Computed values

[r2SCAN with a full core hole] amorphous InGaZnO4 (cooled at 270 K/ps), O atom (neighbours Ga at 1.78 Å (which has 3 O), Ga at 1.90 Å (4 O), In at 2.26 Å (5 O); 2.83 Å from the defect) at an O vacancy (charge +2; the missing O was bonded to 1 In, 1 Ga and 2 Zn; nearest metals In at 2.2 Å, Ga at 2.4 Å, Zn at 2.4 Å, Zn at 2.5 Å and In at 3.6 Å) (remark: such values missed their lab check; a learned potential made the glass): shift of the onset of the O K-edge absorption (relative to the same atom without the defect) = -1.18 eV, shift of the centroid of the O K-edge absorption (relative to the same atom without the defect) = -0.16 eV